Computed values

Within HSE06, a sheet of VSSe (-1% biaxial strain in its plane) is found to have a maximum atom-resolved spin moment of 1.214 μB.
A sheet of WS2 (+3% uniaxial strain along a shortest lattice vector) was studied in Stillinger-Weber (force field), where its lowest zone-center optical phonon frequency (negative if imaginary) equals 274.7 cm⁻¹.